Computed values

[DD-RSH-CAM] α-BeO, palladium interstitial: distance from the Pd atom to its nearest neighbour, Be (charge -4) = 1.97 Å